Calculated properties

| formula | space group | case | theory | remark | result |
|---|---|---|---|---|---|
| Cp adsorbates on Al3Ti(110) with Al termination | - | simulation cell of 1.87 nm² in the surface plane | rev-vdW-DF2 | not checked against measurements; lies above a mixture of thinner and denser layers in rev-vdW-DF2 | mean energy of formation per adsorbate from CH4(g) and H2(g) at 4.8 per nm² 5.78 eV |
| hydroxylated m-ZrO2(-111) slab carrying 4.5 bridging OH per nm² | - | reaction O-H* + MoO2Cl2 → O-MoO2Cl* + HCl, 1.33 nm² supercell, gas pressure 10 Pa | transition-state theory on rev-vdW-DF2//r²SCAN+rVV10 | this method missed its lab check on sticking probabilities; a higher saddle may lie on the way; includes a rearrangement of the surface; the saddle covers only part of the step | log10 of the net rate per site in s⁻¹ at 150 °C, for this reaction in the absence of competing ones 4.3; log10 of the net rate per site in s⁻¹ at 250 °C, for this reaction in the absence of competing ones 4.2; log10 of the net rate per site in s⁻¹ at 350 °C, for this reaction in the absence of competing ones 4.2; log10 of the net rate per site in s⁻¹ at 450 °C, for this reaction in the absence of competing ones 4.1 |
| pair of neutral Li atoms in vacuum | - | spin-polarized (unrestricted), lowest state found | scalar-relativistic CCSD(T) | less sure, as one determinant describes the pair poorly; unlike r2SCAN's | twice the total spin projection (2S_z) at 0.7 Å 0.00; twice the total spin projection (2S_z) at 0.8 Å 0.00; twice the total spin projection (2S_z) at 0.9 Å 0.00; twice the total spin projection (2S_z) at 1 Å 0.00; twice the total spin projection (2S_z) at 1.1 Å 0.00; twice the total spin projection (2S_z) at 1.2 Å 0.00 |
| iridium | Fm-3m | F in an interstitial position, at 1 bar F2, assuming no compound formation | r²SCAN+rVV10 on rescaled r²SCAN geometries | not checked against measurements | log₁₀ ceq (dissolved F atoms per host atom, T = 100 °C) -60.1; log₁₀ ceq (dissolved F atoms per host atom, T = 400 °C) -35.3; log₁₀ ceq (dissolved F atoms per host atom, T = 800 °C) -23.8 |
| SiO2(101) surface (α-cristobalite) bearing 4.9 OH/nm² as single silanols | - | reaction O-MoCl4* + H2O → O-MoCl3(OH)* + HCl (co-reactant's ligand exchange; following O-H* + MoCl5 → O-MoCl4* + HCl; the grafted Mo is bonded to one O of the surface), 1.63 nm² slab cell | rev-vdW-DF2//r²SCAN+rVV10 | r2SCAN+rVV10 missed its lab check on barriers; a lower path may exist | surface reaction barrier from the adsorbed reactant, E_act 0.93 eV; transition-state energy relative to the separated reactants -0.05 eV; reverse activation energy from the adsorbed products 0.21 eV; maximum uphill energy along the full pathway through desorption, from any state to any later one 1.18 eV |
| titanium monosilicide | Pnma | free-standing (100) slab, 1.3 nm thick,, atomic layers: 16, termination: Ti on Si (both faces), unrelaxed first interlayer spacing: 0.86 Å, temperature: 300 K, current direction: [001] | RPBE on rescaled r²SCAN geometries | not checked against measurements; very sensitive to the Fermi level | Sharvin conductance per unit width 3.28 G₀/nm; conductance per unit cross-section in the ballistic limit 0.193 ×10¹⁵ S/m²; ballistic G/A as a fraction of the bulk value 0.824; σ/σ_bulk in the constant relaxation time approximation with τ = τ_bulk 0.488 |
| monoclinic hafnium oxide | P2_1/c | Nb replacing Hf complexed with a missing O atom, O site, CN = 4 (Hf), d_avg = 2.20 Å, M = 0 μB (q = +1), 1 μB (q = 0) | DFT-HSE06 | such values missed their lab check | emission linewidth at 0 K for electron capture by the +1 charge state 0.49 eV |
| Al,Gd-codoped polar orthorhombic (Pca2_1) HfO2 with Al on 3.12% and Gd on 3.12% of the cation sites and compensating vacancies on 1.56% of the O sites | - | stress-free, single Hf30AlGdO63 special quasirandom structure, collective polarization reversal through the Pbcm intermediate with oxygen crossing the cation planes | DFT (LDA) | not checked against measurements | energy barrier to polarisation reversal, ΔEb 141.5 meV per formula unit; reaction energy of polarization switching, E_final − E_initial, without dopant rearrangement -1.0 meV per formula unit; switched charge density along c divided by two (Ps) 69.4 μC cm⁻² |
| Al(CH3)2F/RuAl(100) (Al-terminated) | - | - | rev-vdW-DF2 | this method missed its lab check | ΔE_ads (negative for stable adsorption) -1.90 eV; ΔEf [Al(s), CH4(g), HF(g), H2(g) reference] -2.00 eV |
| amorphous Si4O5N2 | - | reaction Si-N + HF → Si-F + H-N of one molecule with one Si-N bond, at one 1.73 Å bond picked as typical, with the attacked Si bonded to 2 O and 2 N, and the leaving N to 3 Si at angles of 131° and 131° to the bond | r²SCAN+rVV10 | a learned potential made the glass | calculated electronic gap of the cell at k = 0 before the gas molecule enters 4.25 eV; calculated Eg (supercell, Γ, pre-reaction complex) 4.36 eV |
| aqueous half-reaction [MoO2Cl(OH)2]²⁻ + H2O + H⁺ + e⁻ ⇌ [MoCl(OH)5]²⁻ | - | - | PBE0-D3(BJ)/SMD//B3LYP-D4 with no outer waters | the same calculation in ωB97M-V/SMD missed its lab check; the method's mean absolute error on like measurements is 0.38 V | standard reduction potential E° versus the standard hydrogen electrode -0.38 V |
| gaseous WFCl4⁻ | - | triplet, anion of: tetrachlorofluorotungsten | ωB97X-D3(BJ) | - | W partial atomic charge (Hirshfeld) 0.41 e; F partial atomic charge (Hirshfeld) -0.23 e; algebraically smallest Hirshfeld charge of an individual chlorine atom -0.37 e; maximum Hirshfeld partial charge among the Cl atoms -0.22 e; unpaired spin population on tungsten from Hirshfeld analysis 1.58; unpaired spin population on fluorine from Hirshfeld analysis 0.06 |
| ScF3(100) surface at its five-coordinated site | - | reaction Sc* + F* + SiCl4(g) → ScCl* + SiFCl3(g) at a top Sc atom (originally bonded to 5 F), lateral cell area of 1.62 nm² | rev-vdW-DF2//r²SCAN+rVV10 | not checked against measurements | ligand uptake energy (negative = exothermic) -0.35 eV |
| amorphous 3:1:2 indium-gallium-zinc oxide | - | O atom (bonded to 2 In and 2 Ga at 1.86 to 2.34 Å), defect-free, melt-quenched sample 5 | r²SCAN with semicore states | such values missed their lab check; a learned potential made the glass | C_Q(¹⁷O) 3.45 MHz |
| Al3Sc(111)/N-terminated TiN(111) coincidence interface with an interstitial B atom | - | lowest-energy interstitial position, area per solute 0.87 nm², commensurate at 1:4 surface cells, twist angle of 0°, in-plane strains of -3.4% and -3.4% in TiN | DFT-r2SCAN | not checked against measurements; an idealized interface, with no sites tried inside the TiN | segregation energy, E_seg, with the solute at an interstitial site in bulk Al3Sc as reference (negative for attraction) 0.12 eV |
| amorphous In-Zn oxide (In:Zn = 1:2) | - | O atom (bonded to 3 In and 1 Zn; 2.80 Å from the defect) at an O vacancy holding two H (charge 0; as two H on metals; the missing O was bonded to 2 In and 2 Zn; nearest metals Zn at 1.9 Å, In at 2.1 Å, In at 2.2 Å, Zn at 3.0 Å and Zn at 3.3 Å) | LAK on r²SCAN geometries | such values missed their lab check; a learned potential made the glass | C_Q(¹⁷O) 2.40 MHz |